First-principles data

Ni4Ti3 (space group R-3), Ti-site Lu (LuTi), 1-in-12 replacement / r2SCAN / unit-cell edge length a: 11.27 Å / unit-cell edge length c: 5.035 Å / average distance from the dopant site to its 10 nearest neighbors: 2.754 Å / relative change in mean atomic volume: 2.298 %
(110) ZnIrTaMg surface (space group F-43m), 4.4-Å-thick slab / HISS / work function Φ: 4.11 eV
RhCo3Mg2Ca4 (space group C2) / PBEsol / formation enthalpy: 0.05 eV per atom
(100) CuAgLaGe2 surface (space group I-4m2), 4.3-Å-thick slab / HSE06 (remark: doubtful) / work function Φ: 3.81 eV
Ga4W (space group Im-3m), neutral Ga monovacancy (VGa), 40-atom supercell / PBEsol (remark: doubtful) / net magnetic moment of the simulation cell (spin only): 0.476 μB / largest local spin magnetic moment μ_spin: 0.042 μB
Ni9TaSb2 (space group P4/mmm) / N12 / density of states within about 0.4 eV of the Fermi energy: 0.641 states/eV per atom
MoRhCo2 (space group P3m1), (11-20) surface, 6.6 Å film / LDA / work function Φ: 4.19 eV
Zn3PdSr4 (space group Pmm2), neutral native Zn interstitial (Zn_i), 32-atom supercell, referenced to the pure elements / HSE06 (remark: doubtful: it includes the strain energy of another functional's geometry) / E_f: 0.84 eV
ordered Mg0.25Cd0.25Hg0.5Te (space group P4mm) / r2SCAN / density of states within about 0.4 eV of the Fermi energy: 0.429 states/eV per atom
InIr4Se8 (space group F-43m) / r2SCAN / unit-cell edge length a: 10.63 Å / density: 8.378 g cm⁻³ / average nearest-neighbor distance: 2.504 Å / minimum interatomic distance: 2.475 Å
zinc tantalate (ZnTa2O6) (space group Imm2), (100) surface, 11.3-Å-thick slab / r²SCAN+rVV10 / ionization potential (IP): 7.12 eV
InNi4Zr (space group F-43m), Ni-site Au (AuNi), 1-in-16 replacement / PBEsol / density of states within about 0.4 eV of the Fermi energy: 0.833 states/eV per atom